Calculated properties

| crystal | space group | system | theory | remark | result |
|---|---|---|---|---|---|
| Ga3Al3P4As2 | Pm | neutral Ga vacancy (next to 4 P), 24-atom cell | MS1 | - | theoretical gap between the highest occupied and lowest unoccupied levels 0.000 eV |
| La$_{2}$Ir$_{2}$Pt$_{2}$P$_{3}$ | I$\bar{4}$m2 | neutral vacant platinum site (VPt), 36-atom cell, chemical potentials of the pure elements | GGA-PBEsol | doubtful: it relaxed to a cell whose proportions differ from the given one's by over 8% | formation energy 1.73 eV |
| FrAgF$_{5}$ | C2/m | - | HISS | doubtful: the k-points may have missed a band edge, or a crossing of bands | average DOS within approximately ±0.4 eV of the Fermi level 0.039 states/eV per atom |
| Fe$_{2}$NiW | P4/mmm | - | MACE-MPA-0 (machine-learned potential) | - | cell volume per atom 11.8 A^3/atom |
| GeSi2 | Pmna | (001) surface, 11.0 Å film, hydrogen-capped | HSE | - | slab thickness between the outermost non-H nuclei 9.640 Å; closest contact distance among atoms other than hydrogen 2.338 Å |
| Hg$_{2}$Zn$_{2}$SeTe$_{3}$ | R3m | arsenic substitutional on selenium (AsSe), 1/4 substitution | r²SCAN+SOC | doubtful: it includes the strain energy of another functional's geometry | substitution energy 1.27 eV |
| Pt$_{3}$Te$_{8}$(0001) surface | R$\bar{3}$ | slab thickness = 7.2 Å | rVV10 | doubtful: it includes the strain energy of another functional's geometry | surface energy γ 0.49 J m-2 |
| Ir$_{4}$Zn$_{5}$ | - | (110) film, around 11 Å thick, {100} surface in the parent cubic setting | HSE | - | average DOS within approximately ±0.2 eV of the Fermi level 0.523 states/eV per atom |